DFT results

a collision-limit estimate on PBE0-D3(BJ) run on gas-phase reaction Cd(NMe2)2 → Cd(NMe2) + NMe2 (remark: not checked against measurements) finished: upper bound on log10(k∞/s⁻¹) at 200 °C = -1.2, upper bound on log10(k∞/s⁻¹) at 300 °C = 2.5, upper bound on log10(k∞/s⁻¹) at 400 °C = 5.1
binary-encounter-Bethe (BEB) theory on Hartree-Fock orbitals with an ωB97M-V threshold run on gaseous Ni(OH)(Me-amd), name: (N,N'-dimethylacetamidinato)(hydroxo)nickel (remark: not checked against measurements; Hartree-Fock's electronic state may differ from DFT's) finished: total electron ionization cross section at 50 eV = 16.0 Å², total electron ionization cross section at 70 eV = 17.6 Å², total electron ionization cross section at 100 eV = 17.8 Å², total electron ionization cross section at 200 eV = 15.0 Å², total electron ionization cross section at 500 eV = 9.36 Å², total electron ionization cross section at 1000 eV = 5.84 Å²